crystal & symmetry & expt. & functional & enthalpy of formation [eV atom⁻¹] \\
\hline
rhombohedral Sc7FeCl12 & R-3, rhombohedral & - & r²SCAN & -2.0 \\
hexagonal TiZrCSb & P-6m2, hexagonal & - & r²SCAN & -0.8 \\
monoclinic BeYTlF6 & P2_1/m, monoclinic & - & r²SCAN & -3.6 \\
TaW & P21/m & - & r²SCAN & -0.1 \\
Ba12PdPt5 & C2/m & - & r2SCAN+rVV10 & -0.6 \\
YMgNi2Ga2 & P-3m1 & - & r²SCAN & -0.5 \\
trigonal ordered Cs1.5Rb0.5TeO4 & P-3m1, trigonal & - & r²SCAN & -1.5 \\
orthorhombic KFr4Cl5 & Immm, orthorhombic & - & r2SCAN+rVV10 & -2.2 \\
TiMoAs2 & Pmc21 & - & r²SCAN & -0.7 \\
monoclinic C13H8O3S & C2/c, monoclinic & - & r2SCAN+rVV10 & -0.1 \\
tetragonal Fe2MnCr & P4mm, tetragonal & - & r²SCAN & 0.1 \\
orthorhombic Zn3Fe5 & Pmm2, orthorhombic & - & r²SCAN & 0.0 \\
orthorhombic Nb2Sr3Li6O11 & Pmma, orthorhombic & - & r²SCAN & -2.7 \\
monoclinic Fe2Cs2Br7 & Cm, monoclinic & - & r2SCAN+U+rVV10 & -1.2 \\
FeC3O3S & P-1 & - & r2SCAN+rVV10 & -0.7 \\
orthorhombic Al2La3Si3 & Cmcm, orthorhombic & - & r²SCAN & -0.7 \\
monoclinic NpNa5O4 & C2/m, monoclinic & - & r2SCAN+U & -2.0 \\
monoclinic TcAg2Cl4F2 & C2/m, monoclinic & - & r2SCAN+rVV10 & -1.2 \\
triclinic C2H6OSe & P-1, triclinic & - & r2SCAN+rVV10 & -0.2 \\
orthorhombic TiLu2O5 & Pnma, orthorhombic & - & r²SCAN & -3.7 \\
monoclinic Fe2CoSe4 & Cm, monoclinic & - & r²SCAN & -0.3 \\
orthorhombic PtZr2Si2 & Immm, orthorhombic & - & r²SCAN & -1.1 \\
monoclinic TiRhPdSe4 & Cm, monoclinic & - & r²SCAN & -0.8 \\
orthorhombic GaNa4KO4 & Pbca, orthorhombic & - & r²SCAN & -1.7 \\
rhombohedral MnCuS2 & R3m, rhombohedral & - & r²SCAN & -0.7 \\
ZrZn2 & P6/mmm & ZrZn2 (Fd-3m): formation enthalpy -148 kJ/mol (298 K) & r²SCAN & -0.4 \\
orthorhombic FeCr14V & Cmmm, orthorhombic & - & r²SCAN & 0.0 \\
tetragonal Zn4La5Ca & P4/mmm, tetragonal & - & r²SCAN & -0.3 \\
orthorhombic AlRhSc & Imma, orthorhombic & - & r²SCAN & -0.9 \\
monoclinic DyCe2Cs3S6 & C2/m, monoclinic & - & r2SCAN+rVV10 & -2.1 \\
orthorhombic Hf5B6 & Cmmm, orthorhombic & - & r²SCAN & -0.9 \\
tetragonal PtCoW2 & I4/mmm, tetragonal & - & r²SCAN & 0.0 \\